DFT results

Compound  Space group  System  Functional  Calculated E_gap [eV]
CaGaH5  P2_1  (001) plane strained biaxially by +1%  DD-r²SCANH+SOC  4.3
Mg5Se2Te3  I-4m2  -  HISS  3.5